Calculated properties

Hf5GeN8 [R-3m, No. 166] by r²SCAN -> directional harmonic mean hole mass ⟨1/m_h*⟩⁻¹ 0.630 mₑ, frequency of the highest optical mode at Γ in the computed cell 834.2 cm^-1, Ge3N4–Hf3N4 mixing energy (Fd-3m endmembers as reference) 110.8 meV per atom